{"compound": "baddeleyite (zirconium oxide)", "system": "Ta_Zr-La_Zr pair, charge -1, spin 1/2, about C1 symmetry, nucleus: Zr with 7 O at 2.02 to 2.29 Å, 3.96 Å from the atom with the most spin", "method": "PBEsol on HSE06 geometries", "remark": "not checked against measurements", "⁹¹Zr quadrupole coupling constant CQ [MHz]": -30.6}
{"compound": "ordered Hf0.5Zr0.5O2", "space_group": "#7", "system": "La_Zr-Al_Hf pair, polar orthorhombic phase, Hf and Zr in alternate (001) planes, charge -1, spin 1/2, about C1 symmetry, nucleus: Zr with 7 O at 2.06 to 2.28 Å, 2.14 Å from the atom with the most spin", "method": "DFT-HSE06", "remark": "this charge is never the stable one", "⁹¹Zr quadrupole coupling constant CQ [MHz]": 30.2, "electric field gradient asymmetry parameter": 0.38, "atomic spin population (Voronoi partitioning) [electrons]": -0.019, "Ns↑ − Ns↓ in the atom's PAW sphere [electrons]": -0.003, "net p-electron spin within the atom's projector augmented-wave sphere [electrons]": -0.001, "Nd↑ − Nd↓ in the atom's PAW sphere [electrons]": -0.014}